Computed values

formula & symmetry & case & theory & result \\
\hline
Pd2AlSn & P21/c & 2 + 2 superlattice & r2SCAN & formation energy -0.64 eV per atom \\
Mn$_{2}$Rh$_{2}$Co$_{2}$AlGa & No. 115 & superlattice period 1 + 1 & PBEsol & bulk modulus 213 GPa \\